formula	system	theory	remark	log10 of the probability of reaction per gas-surface collision at 250 °C
clean TiN(100)	reaction [C2H5O]* + Ru(PhEt)(Et-chd) → [C2H5O]Ru(PhEt)* + Et-chd (Ru(PhEt)(Et-chd) = (1-ethyl-1,4-cyclohexadiene)(ethylbenzene)ruthenium) at a full inhibitor layer of ethanol (bound by EtOH → C2H5O* + ½ H2; 6.7 per nm²), supercell area 1.78 nm², p_gas = 10 Pa	transition-state theory on r2SCAN+rVV10	not checked against measurements; from a constrained structure, not a true saddle; with estimated vibrations	-56.5